{"compound": "Pt2Rb", "space_group": "Fd-3m, #227", "system": "(100)-oriented surface", "method": "DFT (PBE)", "work function [eV]": 3.05}